* clean Ru(0001), surface Ru atom (bonded to 9 Ru, and to Co of the adsorbate; level with the adsorbate-free surface's top heavy atom) beside reacted CoCp(CO)2 (split into C6H5CoO (on Ru) and CO (on Ru)), coverage 0.99 per nm²: PBEsol ΔSCF on r2SCAN+rVV10 geometries (remark: its lab check passed, but had no case like this; other products may be lower) core-level Ru 3d5/2 binding energy (from the Fermi level, calibrated to one measured line) 279.78 eV, core-level Ru 3d5/2 binding-energy shift (relative to the substrate's own line) -0.21 eV